DFT results

Within HSE06@PBE, a sheet of Mo3Se2STe3 (remark: doubtful) is found to have an ionization energy of 4.89 eV.